First-principles data

Task: estimate the HSE result for a V_O–F complex near the Al₂O₃/In₀.₅Ga₀.₅As(110) interface (a-Al₂O₃ region, distance d = 0.3 Å from interface 1, Al₂O₃ on the top In₀.₅Ga₀.₅As(110) face) (remark: one site in one model; includes a wider rearrangement of the stack; not checked against measurements).
Answer: F dissociation energy to an interstitial site 5.6 Å into a-Al₂O₃, EF at the In₀.₅Ga₀.₅As VBM (positive if bound) 0.06 eV, binding energy of F referenced to interstitial F (5.6 Å into the amorphous Al₂O₃), Fermi energy at mid-gap of In₀.₅Ga₀.₅As, positive = bound -0.46 eV and binding energy of F referenced to interstitial F (5.6 Å into the amorphous Al₂O₃), Fermi energy at the CBM of In₀.₅Ga₀.₅As, positive = bound -0.98 eV